Nb₃TaO₈ (C222)
functional: r²SCAN
lattice constant a: 5.692 Å
lattice constant b: 8.832 Å
lattice constant c: 5.710 Å
density: 6.800 g/cm³
mean distance to the nearest neighbour: 1.988 Å
shortest distance from Nb to its first shell of neighbours: 1.952 Å

Sn₃GeO₈ (Immm), ε_biax = +1% in the (100) plane
functional: r²SCAN
lattice constant a: 6.214 Å
lattice constant b: 6.686 Å
lattice constant c: 6.699 Å
density: 6.644 g/cm³
mean distance to the nearest neighbour: 1.974 Å
shortest distance from Ge to its first shell of neighbours: 1.913 Å

W3MoO12 (P4/mmm), at 9 GPa
functional: LDA
lattice constant a: 7.488 Å
lattice constant c: 3.744 Å
density: 6.639 g/cm³
mean distance to the nearest neighbour: 1.870 Å
shortest distance from Mo to its first shell of neighbours: 1.865 Å
longest distance from Mo to its first shell of neighbours: 1.872 Å

Cd₃ZnSe₄ (Cmmm)
functional: PBEsol
lattice constant a: 7.903 Å
lattice constant b: 11.11 Å
lattice constant c: 3.950 Å
density: 6.878 g/cm³
mean distance to the nearest neighbour: 2.651 Å

Sn₄S₇Se (R3m)
functional: PBE
lattice constant a: 7.532 Å
lattice constant c: 18.22 Å
density: 4.331 g/cm³
mean distance to the nearest neighbour: 2.612 Å

K₈CrO₆ (P6₃cm)
functional: PBE+U
lattice constant a: 7.080 Å
lattice constant c: 14.71 Å

CsInVF₅ (Imma)
functional: PBE+U
lattice constant a: 6.505 Å
lattice constant b: 8.039 Å
lattice constant c: 12.81 Å

Fe₃Rh₃AsP₂ (Pm), uniaxial strain ε = +0.75% along [010]
functional: PBE
lattice constant a: 6.070 Å
lattice constant b: 3.572 Å
lattice constant c: 6.101 Å
density: 8.657 g/cm³
mean distance to the nearest neighbour: 2.342 Å
shortest distance from As to its first shell of neighbours: 2.310 Å